{"compound": "SrCo2Al9", "space_group": "P6/mmm", "system": "(20-21) surface, no spin", "method": "r2SCAN", "work function Φ [eV]": 4.19}